DFT results

zinc-blende GaP in F-43m, O on P's site, net spin 0 μB at charge +1 and 1 μB at charge 0 by HISS + one-dimensional multiphonon theory with HSE06 coupling (remark: this level is far from its measurements; other routes probably dominate; such values missed their lab check badly, and real capture can be far faster) → hole capture cross section by direct multiphonon emission at room temperature for the defect in charge state 0 2.6e-24 cm²
a-SiO2 (4.1 OH/nm²), reaction O-H* + Mo(cht)(CO)3 → O-Mo(CO)3(cht·H)* (Mo(cht)(CO)3 = tricarbonyl(cycloheptatriene)molybdenum), 1.45 nm² surface unit cell, gas-phase pressure of 10 Pa by transition-state theory on ωB97M-V//r2SCAN+rVV10 (remark: r2SCAN+rVV10 missed its lab check on sticking probabilities; a lower path may exist; one patch of a glass that a learned potential made; the product can fall back, so it assumes a further step that takes 1 s; the slab has a lower form) → log10(net TOF / s⁻¹) at 150 °C, without competing reactions -1.5, log10(net TOF / s⁻¹) at 250 °C, without competing reactions -2.8, log10(net TOF / s⁻¹) at 350 °C, without competing reactions -4.6, log10(net TOF / s⁻¹) at 450 °C, without competing reactions -5.9
a 6-atom Cu cluster on Si(111), with one H on each top Si atom, lowest form found, unreacted with the surface by rev-vdW-DF2 (remark: the same calculation in r2SCAN+rVV10 missed its lab check; a larger cell may hold a lower, longer shape; rests on an intact structure that is metastable against reacting with the surface) → formation energy per atom relative to the bulk metal 1.24 eV, cohesive energy per atom of the adsorbed cluster, including its bonding to the surface, vs. free atoms (positive = bound) 2.36 eV, ΔE of fission into supported clusters of size 4 and 2 1.77 eV, ΔE of fission into supported clusters of size 3 and 3 2.38 eV
pair of neutral Li and Mn atoms in vacuum, lowest unrestricted SCF solution located by scalar-relativistic r2SCAN → expectation value of the S² operator with the atoms 0.07 Å apart 2.00, expectation value of the S² operator with the atoms 0.1 Å apart 2.00, expectation value of the S² operator with the atoms 0.125 Å apart 2.00, expectation value of the S² operator with the atoms 0.15 Å apart 2.01, expectation value of the S² operator with the atoms 0.2 Å apart 2.01, expectation value of the S² operator with the atoms 0.25 Å apart 2.01